DFT results

- bcc Mo(111) under a thin melt-quenched MoO2 layer, layer of 43 atoms per nm², mean of 2 samples, 155 Å² surface cell: PBEsol + Boltzmann transport (remark: the same calculation in r2SCAN missed its lab check; a learned potential made the layer) diffuse scattering fraction 1 - p (0 for specular scattering) 0.748, Δρ·d per surface, thick-film limit 8.41 μΩ cm nm
- SnCl(NH2) + NH2 dissociation channel of the isolated SnCl(NH2)2 molecule: PBE0-D3(BJ)//ωB97X-D3(BJ) (remark: not checked against measurements) 0 K bond dissociation energy 1.21 eV
- diamond cubic Si (space group Fd-3m), interstitial Pd, with the pure elements as reservoirs: rev-vdW-DF2 with HSE06 band edges (remark: a lower state may be missing; not checked against measurements) ΔHf (EF = E_VBM + Eg/2) 0.79 eV, most stable charge state with the Fermi level at midgap 0.00 e
- bare Ru(0001), surface Ru atom (bonded to 9 Ru, and to 2 C and Ru of the adsorbate; 0.1 Å above the adsorbate-free surface's top heavy atom) beside intact adsorbed (benzene)(1,3-cyclohexadiene)ruthenium, coverage 0.99 per nm²: r2SCAN+rVV10 (remark: partly dissociated, with a bond stretched by over 18%; at best metastable, as a reacted form is lower) smallest bond length d(Ru–Ru) 2.64 Å, longest Ru–Ru bond 2.75 Å, minimum Ru–C bond distance to the adsorbed species 2.33 Å, max. Ru-C bond length (substrate-adsorbate) 2.34 Å, surface–adsorbate Ru–Ru bond distance 2.88 Å
- bare Cu(111), F atom (bonded to N; one of 2 alike) of intact adsorbed NF2, coverage 1.14 per nm²: RPBE ΔSCF on r2SCAN+rVV10 geometries (remark: not checked against measurements) F 1s binding energy plus the adsorbate-free surface's work function minus the 1s binding energy of F bonded to H in gaseous HF -5.29 eV
- methylated amorphous SiO2 (a model of SiOCH), with 2.8 Si-CH3 and 1.4 OH per nm², reaction O-H* + RuCpEt(CO)2 → O-Ru(C5H5)(CO)2* + C2H6 (RuCpEt(CO)2 = dicarbonyl(cyclopentadienyl)(ethyl)ruthenium), 1.45 nm² cell: ωB97M-V//r2SCAN+rVV10 (remark: not checked against measurements; one patch of a glass that a learned potential made; the slab may have a lower form) ΔEr for forming the adsorbed products from the non-interacting reactants -0.99 eV, reaction energy from the separated reactants to the separated products -0.64 eV, desorption energy of the gaseous by-product 0.35 eV
- W (space group Im-3m), under (110)[1-10] shear, all other stress components relaxed: DFT-r2SCAN d_min(W–W) at peak stress (neighbor pairs of the unstrained lattice) 2.73 Å, longest W–W bond length at peak stress (bonds as defined in the unstrained crystal) 3.45 Å
- clean α-Al2O3(0001) surface, reaction Al* + Ga(CH3)3(g) → [1 Ga in Al's place]* + Al(CH3)3(g) at a top Al atom (originally bonded to 3 O), periodic surface cell, 1.37 nm² in area: rev-vdW-DF2//r2SCAN+rVV10 (remark: not checked against measurements) ΔE of the conversion reaction 2.25 eV
- wurtzite AlN with a pair of Sc atoms on Al sites at the 180° domain wall on (10-10), zigzag polarity-inversion boundary IDB*, defect charge 0, crystal coordinates (0.333, 0.667, 0) and (-0.333, 0.333, -0.5) on the nonpolar parent's axes, one defect per 93 Å² of interface: r2SCAN+rVV10 shortest Sc bond length at the most stable site at the domain wall 2.02 Å, Bader charge of Sc at its most stable site at the domain wall 1.88 e, distance from Sc to its nearest bonded neighbour in the preferred domain 2.03 Å, Bader charge on Sc in the energetically favored domain 1.88 e
- zirconium nitride ZrN (space group Fm-3m), free-standing [110] NW (diameter 0.43 nm), 4 atoms/cell, cell formula Zr2N2, 300 K, I ∥ wire axis: DFT-r2SCAN (remark: not checked against measurements; magnetic here, unlike the bulk, perhaps spuriously; gapped, so only thermal carriers conduct and the value is very unsure) Sharvin conductance 0.000 G₀, area-normalized ballistic conductance 0.000 ×10¹⁵ S/m², ballistic conductance per area normalized to the bulk value 0.000, ratio of electrical conductivity to that of the bulk for a common constant relaxation time 0.000
- gas-phase dissociative ionization e⁻ + ZnH(SiMe3) → Zn(SiMe3)⁺ + H + 2 e⁻: r2SCAN-D4//ωB97X-D3(BJ) (remark: not checked against measurements) thermochemical onset at 0 K 9.16 eV
- reaction Rh(acac)(cod)* + O* → Rh(cod)* + CH3C(O)2CHC(CH3)O* on Rh(211), acac: acetylacetonate, cod: 1,5-cyclooctadiene: RPBE//rev-vdW-DF2 (remark: a lower path, on which other bonds change too, may exist; only an estimate, as no saddle converged) reaction barrier referenced to the separately adsorbed reactants 2.06 eV